First-principles data

Cr<sub>8</sub>Co [I4/mmm] by DFT (r2SCAN) → density of states within about 0.2 eV of the Fermi level 0.786 states/eV per atom, spin polarisation near the Fermi level 17.96 %, largest spin moment on one atom 1.721 μB
BaMgPdAl [R3m], (11-20)-oriented surface, slab thickness = 6.7 Å by HSE12s → density of states within about 0.2 eV of the Fermi level 0.735 states/eV per atom
ThAsS [P4/nmm], (101)-oriented surface, slab thickness = 7.2 Å by SG4 → density of states within about 0.2 eV of the Fermi level 0.487 states/eV per atom
SrCaAg [I4mm], (110) surface, 10.7 Å film by DFT-PBEsol → density of states within about 0.2 eV of the Fermi level 0.890 states/eV per atom
Ti<sub>2</sub>ZnAl [P4/mmm], (110)-oriented surface, slab thickness = 7.9 Å by DFT (r2SCAN) → density of states within about 0.2 eV of the Fermi level 1.125 states/eV per atom
Ba3Ga2 [C2/c], (110) surface, 12.3 Å film by r2SCAN+SOC → density of states within about 0.2 eV of the Fermi level 0.800 states/eV per atom
Ta<sub>5</sub>W<sub>3</sub> [P4/mmm], (110)-oriented surface, slab thickness = 6.8 Å by optB88-vdW (remark: doubtful) → density of states within about 0.2 eV of the Fermi level 0.872 states/eV per atom
SrMnSi [P4/nmm], (100)-oriented surface, slab thickness = 5.9 Å by DFT (LDA) → density of states within about 0.2 eV of the Fermi level 0.957 states/eV per atom, spin polarisation near the Fermi level 10.86 %, largest spin moment on one atom 1.944 μB
C54 TiGe2 [Fddd], (010) surface, 8.5 Å film by DFT-PBEsol → density of states within about 0.2 eV of the Fermi level 0.533 states/eV per atom
Sc<sub>5</sub>Sb<sub>4</sub>S [I4/mmm] by DFT-PBEsol → density of states within about 0.2 eV of the Fermi level 0.275 states/eV per atom, shear modulus (Hill average) 41.46 GPa, Young's modulus (Hill average) 105.1 GPa, elastic constant C11 123.1 GPa, elastic constant C12 73.47 GPa, elastic constant C13 25.62 GPa
V<sub>2</sub>Sn [I4/mmm], (100)-oriented surface, slab thickness = 8.1 Å by hybrid DFT (HSE06) → density of states within about 0.2 eV of the Fermi level 0.526 states/eV per atom
Ca2RhIn3 [P63/mmc], (10-10) surface, 5.1 Å film by DFT-PBEsol → density of states within about 0.2 eV of the Fermi level 0.890 states/eV per atom
CaMg<sub>5</sub>Sn<sub>6</sub>, (010) film, thickness ≈ 14 Å, indexed as {110} in the underlying tetragonal cell, Zn substituted for the outermost Mg by DFT (r2SCAN) (remark: doubtful) → density of states within about 0.2 eV of the Fermi level 0.359 states/eV per atom
Sr2P [Fd-3m], (110) surface, 11.0 Å film by DFT (r2SCAN) → density of states within about 0.2 eV of the Fermi level 0.347 states/eV per atom
ScNiAl [P-62m] by hybrid DFT (HSE06) (remark: doubtful) → density of states within about 0.2 eV of the Fermi level 0.539 states/eV per atom
MgSc<sub>3</sub>Ni<sub>2</sub> [P4/mmm], (110)-oriented surface, slab thickness = 4.4 Å by DFT (r2SCAN) → density of states within about 0.2 eV of the Fermi level 0.854 states/eV per atom